First-principles data

an O vacancy in amorphous In-Sn oxide (In:Sn = 1:1), mean over sites by HSE06 (relaxed in HSE06) (remark: a learned potential made the glass; not checked against measurements) -> lowest single-hop barrier (charge +2, the vacancy moves) 0.64 eV
missing oxygen atom in amorphous In-Ga-Zn oxide with In, Ga and Zn in the atomic ratio 2:3:1, average over 3 sites, each O site surrounded by 2 Ga + 1 Zn by HSE06 (remark: a learned potential made the glass; not checked against measurements) -> lowest single-hop barrier (charge +2, the vacancy moves) 0.59 eV
missing oxygen atom in amorphous In-Hf-Zn oxide with In, Hf and Zn in the atomic ratio 3:1:2, avg. over sites by r2SCAN (remark: a learned potential made the glass; not checked against measurements) -> lowest single-hop barrier (charge +2, the vacancy moves) 0.53 eV
fluorine interstitial (F_i) in amorphous In-Zn oxide with In:Zn = 5:1, avg. over sites by HSE06 (relaxed in HSE06) (remark: a learned potential made the glass; not checked against measurements; a lower hop is often missed; one hop doesn't show how mobile it is) -> lowest single-hop barrier (charge -1, F moves to another place) 0.98 eV
F on O's site in amorphous Ga-Zn oxide (Ga:Zn = 1:1), mean over 4 sites with 2 Ga around the defect's anion by HSE06 (remark: a learned potential made the glass; not checked against measurements; a lower hop is often missed; one hop doesn't show how mobile it is) -> lowest single-hop barrier (charge +1, F moves to another place) 1.43 eV
H at an interstitial site of a-InGaSnZnO (In:Ga:Sn:Zn = 2:1:1:2), avg. over sites by DD-PBE0 (remark: a learned potential made the glass; not checked against measurements; only 9 of 18 sites gave a value; in r2SCAN it would probably ionise first at some sites; a larger cell would probably lower r2SCAN's barrier at most sites) -> lowest single-hop barrier (charge -1, from H on metal to a hydroxyl) 1.17 eV
fluorine incorporated in place of oxygen in an amorphous oxide of In, Ga and Zn in the atomic ratio 1:4:1, avg. over sites by HSE06 (remark: a learned potential made the glass; not checked against measurements; a lower hop is often missed; one hop doesn't show how mobile it is) -> lowest single-hop barrier (charge +1, F moves to another place) 1.59 eV
V_O+H complex in a-InGaO with In:Ga = 2:1, average, 9 sites, each with 2 In + 1 Ga around it by HSE06 (remark: a learned potential made the glass; not checked against measurements; in r2SCAN it would probably ionise first at some sites) -> lowest single-hop barrier (charge +1, from H on metal to a hydroxyl) 1.07 eV